Simulation summary

Calculations on cobalt in an interstitial position (Co_i) in monoclinic hafnium oxide (total spin moment of 1 μB in the +2 charge state and 2 μB in the +1 charge state) with DD-r2SCAN yield an offset ΔQ of the potential energy curve minima for charge states +2 and +1 of 2.15 amu^½ Å and a maximum atomic displacement between charge states +2 and +1 of 0.15 Å.
With DFT-r2SCAN, we obtain for wurtzite Al0.75Sc0.25N alloyed with Y at 2.08% of the cation sites (σ = 0, Al35Sc12YN48 SQS (one configuration), homogeneous P reversal, wurtzite → h-BN-like → inverted wurtzite) a Ps along c (ΔP/2) of 116.3 μC/cm².
Calculations on the dissociation of SiF4(NH3) into SiF3(NH3) and F in the gas phase with B2GP-PLYP-D3(BJ)//ωB97X-D3(BJ) (remark: not checked against measurements) yield a 0 K bond dissociation energy of 6.81 eV.
Calculations on the reaction phenol → OPh* + H* (by O-H scission, opening one of the surface's Si-O bonds) on methylated amorphous SiO2 (a model of SiOCH), with 2.8 Si-CH3 and 1.4 OH per nm² (1.45 nm² cell, gas at 10 Pa) with transition-state theory on optB88-vdW//r2SCAN+rVV10 (remark: r2SCAN+rVV10 missed its lab check on sticking probabilities; one patch of a glass that a learned potential made; the product can fall back, so it assumes a further step that takes 1 s; the slab may have a lower form) yield a common logarithm of the net per-site reaction rate in s⁻¹ at 150 °C, competition from other reactions ignored of -4.5, a common logarithm of the net per-site reaction rate in s⁻¹ at 250 °C, competition from other reactions ignored of -6.2, a common logarithm of the net per-site reaction rate in s⁻¹ at 350 °C, competition from other reactions ignored of -7.4 and a common logarithm of the net per-site reaction rate in s⁻¹ at 450 °C, competition from other reactions ignored of -8.2.
Calculations on Ni3Sn [Pmmn, no. 59] (geometry optimized at the r²SCAN level, axis convention a < c < b) with DFT-PBEsol yield a ballistic conductance per unit area across the (111) plane of 0.755 ×10¹⁵ S/m².
With BEEF-vdW on rescaled rev-vdW-DF2 geometries, we obtain for Si-terminated IrSi(011) with one Ir atom 0.6 Å below the surface replaced by Br (cell edges b₀ < a₀ < c₀, Br sits off the site in the optimized structure) (remark: the same calculation in rev-vdW-DF2 missed its lab check on pure metals; metastable, as the impurity lies lower away from the site) an incorporation energy of Br in place of Ir (Br supplied by gaseous HBr minus ½ H2, displaced atom going to crystalline Ir) of 0.35 eV.
With PBE0-D3(BJ)//ωB97X-D3(BJ), we obtain for the gas-phase electron-impact dissociative ionization e + MoBr2(CO)2 → MoBr(CO)2⁺ + Br + 2e (remark: not checked against measurements; a ground state's spin is unsure) a thermochemical threshold at 0 K of 11.31 eV.
With r2SCAN+rVV10, we obtain for one N2 molecule in porous organosilicate glass (SiCOH) with two methyl groups to three Si (modelled as Si27C18O45H54) (at one cell's bottleneck, centred 2.56 Å from the nearest atom of the undisturbed glass, closest contact N to H 2.81 Å) (remark: the glass is a bond-switching model; a lower path may be missing; the top is approximate, as no saddle converged) a jump length across the barrier of 6.8 Å, a largest net host-atom displacement for the hop across the barrier of 0.1 Å, a single-hop migration barrier from the shallower site (coarser settings) of 0.02 eV and a diffusion barrier of that individual hop from its more stable site, with coarser settings of 0.11 eV.
Calculations on an O atom (bonded to 4 In at 2.11 to 2.18 Å) in amorphous mixed oxide of indium, gallium and zinc in the atomic proportions 3:1:1 (non-defective cell, melt-quench realization 4) with DFT-r2SCAN (remark: such values missed their lab check; a learned potential made the glass) yield a ¹⁷O quadrupole coupling constant (C_Q) of -2.29 MHz and an electric field gradient asymmetry parameter of 0.48.
With r2SCAN+rVV10, we obtain for the reaction Hf(OiPr)4 → Hf(OiPr)3* + OiPr* (Hf(OiPr)4 = tetraisopropoxohafnium) on bare Ru(0001) (1.57 nm² cell) (remark: not checked against measurements) a ΔE, separated reactants → adsorbed products, annealed surface of -3.37 eV.
Calculations on the band of the bend of NH bonded to two Si (2 modes per cell) at the reacting site after the step N-H* + SiH3(NiPr2) → N-SiH3* + HNiPr2 on (0001) surface of β-Si3N4 bearing 6.0 NH2 and 6.0 NH per square nanometer (cell area 1.5 nm²) with DFT-PBEsol (remark: not checked against measurements; the product may have lower forms; rough, from few k-points) yield an integrated IR absorption intensity per cell, summed over both in-plane polarisations of 320 km/mol.
Calculations on the reaction Al(CH3)3(g) → Al(CH3)2* + CH3* (dissociative adsorption; Al(CH3)2 goes to the As atom and CH3 to the Ga atom) at a threefold atom at the trench's edge and the dimer atom that it bears (bare Ga and bare As) on clean GaAs(001)-β2(2×4) (2.55 nm² cell) with r2SCAN+rVV10 yield a ZPE shift of the initial-state adsorption energy (before reaction) of 0.07 eV and a zero-point energy correction to the reaction energy from the separated reactants to the product of 0.06 eV.